[r2SCAN+rVV10] octafluorocyclobutane adsorbed on hydroxylated wurtzite ZnO(0001), with 5.6 bridging OH per nm², not dissociated, surface concentration 0.92E14 cm-2 (remark: not checked against measurements; the slab has an unscreened polarization field): binding energy to the surface (negative if bound) = -0.57 eV
[r2SCAN+rVV10//rev-vdW-DF2] atomic I adsorbed on Ru(0001) precovered with 2.9 tmm per nm², 1.02 nm² cell, tmm: trimethylenemethane (remark: the same calculation in rev-vdW-DF2 missed its lab check on clean surfaces): ΔE_ads (negative for stable adsorption) = -3.43 eV, change in adsorbate binding energy from the clean surface (positive = weakened, negative = strengthened) = 0.47 eV
[rev-vdW-DF2] MeCpH/Ir(100), MeCpH: 1-methylcyclopentadiene (remark: this method missed its lab check): ΔE_ads (negative for stable adsorption) = -3.09 eV, ΔE_f [CH4(g)/H2(g) reference] = 3.38 eV
[HSE06-D3//r2SCAN+rVV10] HNMe2 adsorbed on Si(100)-(2×1), with one Br on each dimer atom, coverage 0.85 per nm², intact (remark: not checked against measurements): binding energy to the surface (negative if bound) = -0.31 eV
[r2SCAN+rVV10//rev-vdW-DF2] MoI4 on the (110) surface of molybdenum precovered with 10.7 CO species per nm², surface cell area 1.12 nm² (remark: the same calculation in rev-vdW-DF2 missed its lab check on clean surfaces; an adsorbed state may be short-lived; it may split as it lands; a ligand has nearly left the adsorbed molecule): ΔE_ads (negative for stable adsorption) = -1.32 eV
[ωB97M-V//r2SCAN+rVV10] HBr on the AlN(0001) surface with three F atoms per four top-layer Al, not dissociated, surface concentration 1.00E14 cm-2 (remark: not checked against measurements; the slab has an unscreened polarization field; at best metastable, as a reacted form is lower in r2SCAN+rVV10; a bond of the surface opens): binding energy to the surface (negative if bound) = -0.92 eV
[r2SCAN+rVV10//rev-vdW-DF2] TiI4 on C2H5-covered, Al-terminated Al3Ti(110) (C2H5 coverage 5.7 nm⁻²), surface cell area 1.4 nm² (remark: the same calculation in rev-vdW-DF2 missed its lab check on clean surfaces): ΔE_ads (negative for stable adsorption) = -0.50 eV
[HSE06-D3//r2SCAN+rVV10] H2 on the clean rutile SnO2(110) surface, not dissociated, surface concentration 0.78E14 cm-2 (remark: depends on the slab's thickness; at best metastable, as a reacted form is lower in r2SCAN+rVV10): binding energy to the surface (negative if bound) = -0.24 eV
[rev-vdW-DF2] SiCl4 adsorbed on Si-terminated tetragonal WSi2(112) precovered with 6.4 Br per nm², 1.24 nm² cell (remark: this method missed its lab check on clean surfaces; the surface itself rearranges; the layer rearranges into a lower form than its reference; the layer has a lower arrangement that the search missed): ΔE_ads (negative for stable adsorption) = -0.26 eV, change in adsorbate binding energy from the clean surface (positive = weakened, negative = strengthened) = 0.15 eV
[rev-vdW-DF2] SiCl4 on the Ni-terminated (100) surface of δ-Ni2Si (axes b < a < c) bearing 13.4 Si atoms per nm², surface cell area 1.05 nm² (remark: this method missed its lab check on clean surfaces): ΔE_ads (negative for stable adsorption) = -0.44 eV
[r2SCAN+rVV10//rev-vdW-DF2] Cu(hfac)(vtms) adsorbed on Al/Cu-terminated η2-CuAl(001) (axes b < c < a), hfac: hexafluoroacetylacetonate, vtms: vinyltrimethylsilane, SiC5H12 (remark: the same calculation in rev-vdW-DF2 missed its lab check): ΔE_ads (negative for stable adsorption) = -3.98 eV, E_f vs. Cu(s), CH4(g), SiH4(g), H2O(g), HF(g) and H2(g) = 10.05 eV
[RPBE//rev-vdW-DF2] Sc(N(CH3)2)3 adsorbed on Al/Sc-terminated Al3Sc(111) precovered with 6.9 CH3 per nm², surface cell area 2.03 nm² (remark: the same calculation in rev-vdW-DF2 missed its lab check on clean surfaces): ΔE_ads (negative for stable adsorption) = 0.24 eV
[rev-vdW-DF2] CH3Cl–MoSi2(110) adsorption system (tetragonal substrate, molybdenum/silicon surface termination) (remark: this method missed its lab check): ΔE_ads (negative for stable adsorption) = -0.74 eV, formation energy relative to CH4(g), HCl(g) and H2(g) = 0.10 eV
[RPBE//rev-vdW-DF2] Rh(Me-amd)(CO)2 adsorbed on Rh(111) precovered with 10.2 H per nm², 1.57 nm² cell, Me-amd: N,N'-dimethylacetamidinate (remark: the same calculation in rev-vdW-DF2 missed its lab check on clean surfaces; a ligand is bound by another atom than usual): ΔE_ads (negative for stable adsorption) = -0.61 eV, change in adsorbate binding energy from the clean surface (positive = weakened, negative = strengthened) = 0.36 eV
[r2SCAN+rVV10//rev-vdW-DF2] Ru(tmm)(CO)3 adsorbed on Al-terminated RuAl(100) precovered with 22.3 Ru per nm², 1.61 nm² cell, tmm: trimethylenemethane (remark: the same calculation in rev-vdW-DF2 missed its lab check on clean surfaces; an adsorbed state may be short-lived; it may split as it lands; the search may have missed a lower arrangement of the layer): ΔE_ads (negative for stable adsorption) = -5.57 eV
[RPBE//rev-vdW-DF2] Pt(CH3)2(CO)2* on Si-terminated PtSi(011) (b < a < c) at a preadsorbed H coverage of 2.5 nm⁻², surface cell area 1.58 nm² (remark: the same calculation in rev-vdW-DF2 missed its lab check on clean surfaces; it may split as it lands): ΔE_ads (negative for stable adsorption) = -0.20 eV, change in adsorbate binding energy from the clean surface (positive = weakened, negative = strengthened) = 0.00 eV